VO2(M1) [P21/c] was studied in DFT (PBE), where its heat of formation equals -2.3 eV/atom. As measured, it has a formation enthalpy of -738 kJ/mol (298 K).

V₃O₇ (trivanadium heptaoxide) [Cc] was studied in r2SCAN+U, where its heat of formation equals -2.3 eV/atom. In the lab, V3O7 (C2/c) shows a formation enthalpy of -2327.9 kJ/mol (298 K).

OsSc₄C₄ [Pmmm] was studied in r2SCAN meta-GGA, where its heat of formation equals -0.4 eV/atom.

Ge3As2Te6 [R-3m] was studied in r2SCAN+D4, where its heat of formation equals 0.0 eV/atom.

Within r2SCAN meta-GGA, Al₉Ni₂Ta₂Hf₆ [P-6m2] is found to have a heat of formation of -0.5 eV/atom.

Within r2SCAN+U, Ca2Hg2FeO5 [R3m] is found to have a heat of formation of -1.9 eV/atom.

TaCaBO₅ [C2/c] was studied in r2SCAN meta-GGA, where its heat of formation equals -3.0 eV/atom.

WTlCl₆ [P4₂/mmc] was studied in r2SCAN+U+rVV10, where its heat of formation equals -1.0 eV/atom.

Within DFT (PBE), GdCsSe₂ [R-3m] is found to have a heat of formation of -1.7 eV/atom.

Within r2SCAN meta-GGA, Bi₂Ca₂O₇ [Fd-3m] is found to have a heat of formation of -1.8 eV/atom.

P (elemental phosphorus) [I-43d] was studied in DFT (PBE), where its heat of formation equals 0.4 eV/atom. Experimentally, P (red) has a formation enthalpy of -18 kJ/mol, or -0.187 eV/atom (relative to white P).

Within r2SCAN+rVV10, Ag₂TlPSe₄ [I-42m] is found to have a heat of formation of -0.2 eV/atom.